Computed values

According to PET-OMat-S (machine-learned potential), BSiGeAs (P-4, no. 81) has a mean atomic volume of 17 Å³/atom.
According to PET-OMat-S+D3(BJ) (machine-learned potential), scandium oxyiodide (ScOI) (C2/m, no. 12) has a mean atomic volume of 22 Å³/atom.